Sn₃Se₄Te₂ [P3̄m1], -0.8% [112̄0] uniaxial strain | r²SCAN+D3(BJ) | lattice parameter along the a axis: 3.918 Å | lattice parameter c: 19.19 Å | density: 6.067 g cm⁻³ | average distance from each atom to its closest neighbor: 2.771 Å | minimum first-shell coordination distance d_min of Sn: 2.732 Å | distance from tin to the furthest atom in its first coordination sphere: 2.904 Å